Formula; Symmetry; System; Method; Remark; Result
ZrFe₅O₃; P31m, #157; -; SevenNet-0 (machine-learned potential); without LO-TO splitting; highest Γ-point phonon frequency 676 cm-1
CsBeAs; P6̄m2, #187; -; DFT-PBEsol; -; "c13 7.10 GPa; c33 79.32 GPa; c44 17.19 GPa; Hill-averaged Poisson ratio 0.213; longitudinal sound velocity v_l (polycrystalline) 4.043 km/s; polycrystalline shear wave velocity 2.441 km/s"
Pb₂O₃; P2₁/c, #14; -; DFT (LDA); -; calculated lowest direct bandgap 1.161 eV
TiTa₄; R3̄m, #166; -1.2% biaxial strain in the (0001) plane; EAM (force field); -; "ΔE vs. the undeformed cell 4.939 meV per atom; average in-plane normal stress (+ tensile, − compressive) -3.723 GPa"